{"formula": "Ba2In4AsP3", "sg": "P3m1", "case": "start: r²SCAN, carriers: holes", "xc": "G₀W₀@r2SCAN, with spin-orbit coupling where it matters, at 300 K", "density-of-states mass of the holes by G0W0 [mₑ]": 0.21}
{"formula": "ZrSnSi2Se6", "sg": "C2", "xc": "G₀W₀@r2SCAN, with spin-orbit coupling where it matters, at 300 K", "density-of-states mass of the holes by G0W0 [mₑ]": 1.95}
{"formula": "ZnGeTe2", "sg": "P3m1", "xc": "G₀W₀@r2SCAN, with spin-orbit coupling where it matters, at 300 K", "density-of-states mass of the holes by G0W0 [mₑ]": 1.40}
{"formula": "Ga4Al2Sb5As", "sg": "P3m1", "case": "start: r²SCAN, carriers: holes", "xc": "G₀W₀@r2SCAN, with spin-orbit coupling where it matters, at 300 K", "density-of-states mass of the holes by G0W0 [mₑ]": 0.29}